Simulation summary

Formula  System  Theory  Remark  Initial-state Zn 1s binding-energy shift (relative to its element's mean in the defect-free film) [eV]  Initial-state Zn 1s binding-energy shift (relative to the same atom without the defect) [eV]
amorphous InGaZnO4  Zn atom (bonded to 4 O; 1.82 Å from the defect) at an O vacancy (charge 0; the missing O was bonded to 1 In and 3 Zn; nearest metals Zn at 1.6 Å, In at 1.7 Å, Zn at 1.8 Å, Zn at 2.8 Å and Zn at 3.3 Å)  r2SCAN  not checked against measurements; a learned potential made the glass; includes a lasting rearrangement of the glass; with the core hole its sign may differ  0.52  0.48